Computed values

NiAl2 in Fm-3m, cubic was studied in DFT-HSE06, where its mean atomic volume equals 15 A^3/atom.
AuTl in Pnma, orthorhombic was studied in DFT (LDA) (remark: doubtful: it includes the strain energy of another functional's geometry), where its enthalpy of formation equals 0.0 eV per atom.
Within DFT (LDA), urea (CH4N2O) in P-421m, tetragonal (under an applied pressure of 3 GPa) is found to have a hole eff. mass (directional harmonic avg.) of 3.722 m_0.
ε-FeSi-type NiSi (+3% [001]/[110] shear strain) was studied in PET-OMat-S (machine-learned potential), where its strain energy Es equals 1.613 meV per atom and its shearing stress equals 1.505 GPa.
Within OFR2, ZrCo4Al5 in P4/mmm is found to have a mean atomic volume of 13 A^3/atom.
Within DFT-HSE06, HfRhGe in Pnma, orthorhombic is found to have a mean atomic volume of 16 A^3/atom.
Within DFT-HSE06, Ta3TiC2Pb2 in P3m1, trigonal (remark: without LO-TO splitting) is found to have a highest Γ-point phonon frequency of 670 cm⁻¹.
Within BEEF-vdW, Mn2Ni3Zn in P-3m1, trigonal is found to have an enthalpy of formation of -0.2 eV per atom.
Ni8Al2P in Immm, orthorhombic (+2.4% [100] uniaxial strain, lateral dimensions fixed) was studied in DFT-r2SCAN, where its electronic DOS in a window of about ±0.4 eV centered on the Fermi energy equals 0.728 states/eV per atom, its strain energy Es equals 6.280 meV per atom and its uniaxial stress (tension positive) equals 7.604 GPa.
Within DFT-r2SCAN, Al2W3Ni in C2 (at 8 GPa) is found to have a mean atomic volume of 14 A^3/atom.
LaGa2 in P6/mmm, hexagonal (+1% [1-100] uniaxial strain) was studied in DFT (LDA), where its electronic DOS in a window of about ±0.2 eV centered on the Fermi energy equals 0.600 states/eV per atom, its average band velocity magnitude at EF equals 4.246 10⁵ m/s, its strain energy Es equals 1.055 meV per atom and its uniaxial stress (tension positive) equals 1.491 GPa.
HfZrFe7 in Cm, monoclinic was studied in MACE-MPA-0 (machine-learned potential), where its enthalpy of formation equals -0.2 eV per atom.
Within HISS, SrCaPt6Al4 in P6/mmm, hexagonal (keeping the SrCaPt6Ga4 lattice) (remark: doubtful) is found to have an electronic DOS in a window of about ±0.4 eV centered on the Fermi energy of 0.194 states/eV per atom.
Within HISS+SOC, LiZr4TiGe4 in P4/m, tetragonal is found to have an electronic DOS in a window of about ±0.2 eV centered on the Fermi energy of 0.266 states/eV per atom.
Rb5AuO2Se in P4/mmm was studied in SCAN (remark: doubtful: it includes the strain energy of another functional's geometry), where its enthalpy of formation equals -1.2 eV per atom.
Lu2ZnSi in P4/mmm, tetragonal was studied in TM, where its average band velocity magnitude at EF equals 4.814 10⁵ m/s.